| Compound | Case | Functional | Remark | Result |
|---|---|---|---|---|
| HfO2, polar orthorhombic phase (Pca21) | (111) film, biaxial strain ε = +1%, uniform switching, oxygen passing through the cation planes via the Pbcm structure | LDA | not checked against measurements | polarization reversal barrier 178.8 meV per formula unit; P_s = ΔP/2 along the c axis 68.6 μC cm⁻² |
| 4H-CSi | carbon–oxygen complex (C_Si–O_C), lowest-energy configuration for each charge state | DD-r2SCAN | not checked against measurements | lowest eigenvalue of the elastic dipole tensor in charge state +2, with the Fermi level at the VBM (positive for lattice expansion) -26.6 eV; P_2 (principal elastic dipole components ordered P_1 ≤ P_2 ≤ P_3, positive = expansive), q = +2, E_F = E_VBM -16.1 eV; maximum principal elastic dipole, charge +2, E_F − E_VBM = 0 (positive for expansion) 4.5 eV |
| Ag cluster of 5 atoms on the Si(111) surface, each top Si site bearing a single CH3 | most stable configuration found, no reaction with the surface | r2SCAN+rVV10 | this method missed its lab check; the program warned about an electronic state | cluster binding energy per atom vs. separated adatoms on the surface (positive = bound) 1.30 eV; energy to remove one atom from the cluster as an isolated adatom 1.72 eV; excess energy per atom relative to the bulk metal 1.62 eV; per-atom atomisation energy of the adsorbed cluster into gas-phase atoms, leaving the clean slab 1.56 eV; E_frag (3 + 2 atoms, fragments adsorbed) 2.00 eV |
| initially clean beta-Si3N4(10-10) with 3 O substituted for 2 N at each of 2.3 × 10¹⁴ sites/cm² | reaction 2 N(surface) + 3/2 O2(g) → 3 O(surface) + N2(g), surface unit cell of 1.32 nm² | r2SCAN+rVV10 | not checked against measurements; a rebuilt layer, which a real surface needn't reach | avg. reaction energy, zero to current coverage -12.64 eV |
| bare m-ZrO2(-111) surface | ordered monolayer of the alcohol C18H38O (R-OH → RO* + H*, R = octadecyl, H* on a surface anion), areal density 4.51 nm⁻², 2-molecule supercell | rev-vdW-DF2 | not checked against measurements; protons moved, so the layer isn't quite the equation's product | grafting energy per molecule from the vapour onto the ungrafted surface (favourable when negative) -2.69 eV; grafting energy per unit area from the vapour onto the ungrafted surface (negative = favourable) -12.1 eV/nm² |
| monoclinic HfO2(010) sandwiched between TiN(001) electrodes with an excess of 7.5 O atoms/nm² | La on Hf's site (3.0 Å into the monoclinic HfO2(010) from the electrode's outer plane; nearest its centre are La at 0.0 Å, O at 2.3 Å and O at 2.3 Å) in a stack | PBEsol on r2SCAN geometries | atoms' shifts narrowly missed their lab check; one small model of the interface; includes a wider rearrangement of the stack | defect-induced O 1s BE shift without final-state effects (mean of 2 atoms 2.6 Å from the defect center, higher signed value of the 2 site types there) -0.08 eV; defect-induced O 1s core-level binding-energy shift without final-state effects, for an individual atom 3.2 Å from the defect centre -0.25 eV; defect-induced Ti 2p core-level binding-energy shift without final-state effects, for an individual atom 3.3 Å from the defect centre -0.76 eV; defect-induced Ti 2p core-level binding-energy shift without final-state effects, for an individual atom 3.4 Å from the defect centre -0.34 eV; defect-induced Hf 4f core-level binding-energy shift without final-state effects, for an individual atom 3.4 Å from the defect centre -0.74 eV; defect-induced Ti 2p core-level binding-energy shift without final-state effects, for an individual atom 3.5 Å from the defect centre -0.52 eV |
| isolated neutral Zn–Tl atom pair | putative electronic ground state | scalar-relativistic r2SCAN | - | energy of the second-lowest electron configuration found relative to the lowest at r = 1.6 Å 0.49 eV; energy of the second-lowest electron configuration found relative to the lowest at r = 2.4 Å 0.78 eV; energy of the second-lowest electron configuration found relative to the lowest at r = 2.6 Å 0.53 eV |
| Zn(N(CH3)2) adsorbed on Mo(110) | - | rev-vdW-DF2 | this method missed its lab check | E_f (vs. Zn(s), CH4(g), NH3(g), H2(g)) 0.70 eV |
| second transition state in the aqueous cleavage of the Si-N bond of Si(NH2)3-NHSiF3 (a cluster model of silicon nitride) by water | 3 further explicit waters, in pure water, associative path; at this point: 2 H transfers | B3LYP-D4/C-PCM | - | distance between the central Si and the leaving N 1.760 Å; magnitude of the imaginary vibrational frequency 633 cm⁻¹ |
| bare TiN(100) | C atom (bonded to 3 H and In; one of 3 alike) of intact adsorbed InMe3, coverage 0.86 per nm² | RPBE ΔSCF on r2SCAN+rVV10 geometries | not checked against measurements; the hole is probably overscreened in this small cell | C 1s XPS chemical shift vs. gas-phase In(CH3)3 (C bonded to 3 H and In) after adding the surface's pre-adsorption work function -2.21 eV |
| wurtzite GaN doped with Ca on 6.25% of cation sites and charge-compensated by vacancies on 2.08% of the N sites | zero pressure, single Ga45Ca3N47 SQS realization, uniform (no nucleation or domain walls) switching through the layered hexagonal structure | LDA | the same calculation in r2SCAN+rVV10 missed its lab check; real films switch at far lower fields | forward intrinsic coercive field (maximum-slope estimate from the switching path) 40.1 MV/cm; backward-switching intrinsic E_c, from the steepest gradient of the energy–polarization path 40.0 MV/cm |
| amorphous gallium zinc oxide with an atomic Ga:Zn ratio of 1:5 | O atom (bonded to 1 Ga and 3 Zn; 3.60 Å from the defect) at interstitial H (charge -1; as a hydroxyl; nearest metals Zn at 2.5 Å, Zn at 2.5 Å, Zn at 2.6 Å, Zn at 2.6 Å and Zn at 3.1 Å) | HSE06 on r2SCAN geometries | such values missed their lab check; a learned potential made the glass; metals trap two of the electrons, and in HSE06 such forms are almost never as stable as charge +1; includes a lasting rearrangement of the glass | nuclear quadrupole coupling constant C_Q of ¹⁷O -2.86 MHz |